Calculated properties

crystal  system  method  remark  segregation energy from a substitutional site in bulk WSi2 (negative if bound) [eV]
substitutional Sn on the Si sublattice at the (211) twin boundary in C11b WSi2  substituting for Si 2.0 Å from the boundary plane, one solute atom per 0.85 nm²  r2SCAN meta-GGA  not checked against measurements  0.15